DFT (r2SCAN) predicts that HfCo₃Si₂ in P6/mmm has a shortest Co–Si bond length of 2.27 angstrom and a shortest Hf–Si bond length of 2.85 angstrom. DFT (r2SCAN) predicts that Sr₂Pd₄Sb₃P in P-4m2 has a shortest Pd–P bond length of 2.60 angstrom, a shortest Pd–Sb bond length of 2.60 angstrom and a shortest Sr–Sb bond length of 3.45 angstrom. DFT (r2SCAN) gives CoSn₄ in Fdd2 a shortest Co–Sn bond length of 2.48 angstrom. DFT (r2SCAN) predicts that Zr₂Ru in I4/mmm has a shortest Zr–Ru bond length of 2.83 angstrom. DFT (r2SCAN) predicts that Ba₄AlNbO₈ in P2₁/c has a shortest Al–O bond length of 1.76 angstrom, a shortest Nb–O bond length of 1.90 angstrom and a shortest Ba–O bond length of 2.51 angstrom. DFT (r2SCAN) gives Ca₃Ni₈Ag in R3m a Ni–Ni nearest-neighbor distance of 2.46 angstrom, a shortest Ca–Ni bond length of 2.81 angstrom and a shortest Ni–Ag bond length of 2.84 angstrom. DFT (r2SCAN) gives La₄In₂S in C2/m a shortest La–S bond length of 2.91 angstrom and an In–In nearest-neighbor distance of 2.97 angstrom. r²SCAN+U+rVV10 gives Cu2AuF8 in P-1 a shortest Cu–F bond length of 1.88 angstrom and a shortest Au–F bond length of 1.94 angstrom. DFT (r2SCAN) gives Ni₆Pt in C2/m a Ni–Ni nearest-neighbor distance of 2.44 angstrom and a shortest Ni–Pt bond length of 2.57 angstrom. r²SCAN+rVV10 predicts that Ca₃Mg₂Sb₄ in C2/m has a shortest Mg–Sb bond length of 2.83 angstrom, a Sb–Sb nearest-neighbor distance of 2.87 angstrom and a shortest Ca–Sb bond length of 3.17 angstrom. r²SCAN+U gives Rb₂ZnPu₃O₁₂ in P-1 a shortest Pu–O bond length of 1.83 angstrom, a shortest Zn–O bond length of 2.03 angstrom and a shortest Rb–O bond length of 3.20 angstrom. r²SCAN+U+rVV10 gives VI₂Br in C2/m a shortest V–Br bond length of 2.58 angstrom and a shortest V–I bond length of 2.71 angstrom. DFT (r2SCAN) predicts that Zr₂Nb₄In₃C₃ in C2/c has a shortest Nb–C bond length of 2.19 angstrom, a shortest Zr–C bond length of 2.30 angstrom and a shortest Nb–In bond length of 3.06 angstrom. r²SCAN+U predicts that Yb₂NiIrO₆ in C2/m has a shortest Ir–O bond length of 1.98 angstrom, a shortest Ni–O bond length of 2.00 angstrom and a shortest Yb–O bond length of 2.22 angstrom. r²SCAN+rVV10 predicts that K₂SrAsS₄ in P1 has a shortest As–S bond length of 2.16 angstrom, a shortest Sr–S bond length of 2.83 angstrom and a shortest K–S bond length of 3.04 angstrom. DFT (r2SCAN) gives MnCo₂Ni₈ in C2/m a Ni–Ni nearest-neighbor distance of 2.44 angstrom, a shortest Co–Ni bond length of 2.45 angstrom and a shortest Mn–Ni bond length of 2.49 angstrom. r²SCAN+rVV10 predicts that C₉H₈CuN₄O₃ in P-1 has a shortest O–H bond length of 0.98 angstrom, a shortest C–H bond length of 1.08 angstrom, a N–N nearest-neighbor distance of 1.14 angstrom, a shortest C–N bond length of 1.15 angstrom, a shortest C–O bond length of 1.26 angstrom and a C–C nearest-neighbor distance of 1.38 angstrom. r²SCAN+U gives AgCuSbO4 in Imma a shortest Cu–O bond length of 1.99 angstrom, a shortest Sb–O bond length of 2.01 angstrom and a shortest Ag–O bond length of 2.24 angstrom. DFT (r2SCAN) gives Y₃Fe₂Si₃ in Cmcm a shortest Fe–Si bond length of 2.38 angstrom and a shortest Y–Si bond length of 2.91 angstrom. DFT (r2SCAN) gives Li₄RhIrO₆ in C2 a shortest Ir–O bond length of 1.98 angstrom, a shortest Rh–O bond length of 2.03 angstrom and a shortest Li–O bond length of 2.04 angstrom. DFT (r2SCAN) gives Pd₄PtIn₅ in P4/mmm a shortest Pd–In bond length of 2.83 angstrom and a shortest Pt–In bond length of 2.84 angstrom. DFT (r2SCAN) predicts that PdAg₂Au in P4/mmm has an Ag–Ag nearest-neighbor distance of 2.86 angstrom and a shortest Pd–Au bond length of 2.86 angstrom. r²SCAN+rVV10 gives Cs₂SiSe₂S in C2/m a shortest Si–S bond length of 2.21 angstrom, a shortest Si–Se bond length of 2.22 angstrom and a shortest Cs–Se bond length of 3.52 angstrom. DFT (r2SCAN) predicts that Y₃Au₂Al in P4/mmm has a shortest Y–Au bond length of 3.06 angstrom and a shortest Y–Al bond length of 3.14 angstrom. DFT (r2SCAN) gives BaPt₂Ge in Pmmn a shortest Pt–Ge bond length of 2.57 angstrom and a shortest Ba–Pt bond length of 3.32 angstrom. DFT (r2SCAN) predicts that Ti₅Ru₆Sb in Immm has a shortest Ti–Ru bond length of 2.64 angstrom and a shortest Ru–Sb bond length of 2.69 angstrom. r²SCAN+rVV10 gives La₂N in R-3m a shortest La–N bond length of 2.57 angstrom. DFT (r2SCAN) gives ScAg₂Zn₆ in Immm a Zn–Zn nearest-neighbor distance of 2.53 angstrom, a shortest Ag–Zn bond length of 2.69 angstrom and a shortest Sc–Zn bond length of 2.85 angstrom. DFT (r2SCAN) predicts that LaCu₂Al₅ in Immm has a shortest Cu–Al bond length of 2.37 angstrom and a shortest La–Cu bond length of 3.20 angstrom. DFT (r2SCAN) gives RbNpF₆ in R-3 a shortest Np–F bond length of 2.07 angstrom and a shortest Rb–F bond length of 2.95 angstrom. DFT (r2SCAN) predicts that LaMnInS₃ in Pnma has a shortest Mn–S bond length of 2.36 angstrom, a shortest In–S bond length of 2.86 angstrom and a shortest La–S bond length of 2.90 angstrom. DFT (r2SCAN) predicts that Y3Zn3Ge2 in Cmcm has a Zn–Zn nearest-neighbor distance of 2.33 angstrom, a shortest Zn–Ge bond length of 2.44 angstrom, a shortest Y–Zn bond length of 2.97 angstrom and a shortest Y–Ge bond length of 3.01 angstrom.